DFT results

r²SCAN molecular dynamics gives the recoil ejection of AlF from the surface of fluorinated α-Al2O3(1-102), with 8.2 terminal F and 8.2 bridging F per nm² (kick along the outward normal to the group AlF as a whole with ligands that it shared with its neighbours, which has 5 Al-O and 2 F-Al bonds to the surface and whose Al lies 3.19 Å below the highest atom, 1.22 nm² cell at 0 K, one trajectory after a recoil of 21.16 eV) a surface-normal KE of AlF at 5.82 fs of 18.25 eV, a surface-normal KE of AlF at 12.35 fs of 12.91 eV, a surface-normal KE of AlF at 20 fs of 8.79 eV, a surface-normal KE of AlF at 28.07 fs of 6.96 eV, a surface-normal KE of AlF at 37.5 fs of 6.11 eV and a surface-normal KE of AlF at 47.71 fs of 5.14 eV.